First-principles data

We ran DFT (PBEsol) on HfV5 (space group P-3m1) and found that its lowest zone-centre optic mode frequency (negative when imaginary) is 98.76 cm⁻¹.
When fergusonite LuNbO<sub>4</sub> (ε<sub>biax</sub> = +2% in the (001) plane) is calculated with PET-MAD-S 1.6 (machine-learned potential), the lowest zone-centre optic mode frequency (negative when imaginary) is 98.75 cm⁻¹.
We ran DFT (PBEsol) on tetragonal CaTaNO2 (space group No. 99) and found that its lowest zone-centre optic mode frequency (negative when imaginary) is 119.5 cm⁻¹, its average high-frequency dielectric constant is 5.516 and its long-wavelength refractive index n<sub>∞</sub> averaged over polarisation directions is 2.349.
We ran DFT (r2SCAN) on rhombohedral barium tin fluoride BaSnF6 (space group R-3m, No. 166) and found that its lowest zone-centre optic mode frequency (negative when imaginary) is -55.79 cm⁻¹, its average high-frequency dielectric constant is 2.280, its long-wavelength refractive index n<sub>∞</sub> averaged over polarisation directions is 1.510 and its birefringence Δn (n<sub>e</sub> − n<sub>o</sub>) is 0.029.
When ZrRhPdAu (space group Pmmm) is calculated with BEEF-vdW, the lowest zone-centre optic mode frequency (negative when imaginary) is 109.8 cm⁻¹.
When B82-Zr<sub>2</sub>Al is calculated with rev-vdW-DF2, the lowest zone-centre optic mode frequency (negative when imaginary) is 103.6 cm⁻¹.
We ran DFT (r2SCAN) on LiSr<sub>2</sub>AgO<sub>4</sub> (space group P4/mmm) (ε_[001] = -3%, uniaxial) and found that its lowest zone-centre optic mode frequency (negative when imaginary) is 113.2 cm⁻¹.
We ran MACE-MPA-0 (machine-learned potential) on YTiNO<sub>2</sub> (space group I2<sub>1</sub>2<sub>1</sub>2<sub>1</sub>) and found that its lowest zone-centre optic mode frequency (negative when imaginary) is 37.26 cm⁻¹.
When fergusonite YTaO<sub>4</sub> (space group C2/c) (ε_[100] = +3%, uniaxial) is calculated with PBE0, the lowest zone-centre optic mode frequency (negative when imaginary) is 99.51 cm⁻¹.
We ran PET-OMat-S (machine-learned potential) on Ca<sub>2</sub>RhGaN (space group P4/mmm) and found that its lowest zone-centre optic mode frequency (negative when imaginary) is 29.95 cm⁻¹.
We ran DFT (PBEsol) on 15R-SiC and found that its lowest zone-centre optic mode frequency (negative when imaginary) is 161.4 cm⁻¹.
We ran SOGGA on Ra<sub>2</sub>LaAsO<sub>6</sub> (space group Fm-3m) and found that its lowest zone-centre optic mode frequency (negative when imaginary) is 87.19 cm⁻¹, its average high-frequency dielectric constant is 4.702, its long-wavelength refractive index n<sub>∞</sub> averaged over polarisation directions is 2.168 and its birefringence Δn (n<sub>e</sub> − n<sub>o</sub>) is 0.000.
We ran hybrid DFT (HSE06) on Cu<sub>2</sub>InGaS<sub>4</sub> (space group I-4) (applied [001]–[110] shear of +5.4%) and found that its lowest zone-centre optic mode frequency (negative when imaginary) is 74.17 cm⁻¹.
When NbZrS<sub>2</sub>Te<sub>2</sub> (space group Cm) is calculated with rVV10, the lowest zone-centre optic mode frequency (negative when imaginary) is 78.60 cm⁻¹.
When Ba3FeNb2O9 (space group P-3m1) is calculated with DFT (r2SCAN), the lowest zone-centre optic mode frequency (negative when imaginary) is 81.83 cm⁻¹.
When PbTe<sub>3</sub> (space group P4/mmm) is calculated with DFT (PBEsol), the lowest zone-centre optic mode frequency (negative when imaginary) is 33.78 cm⁻¹.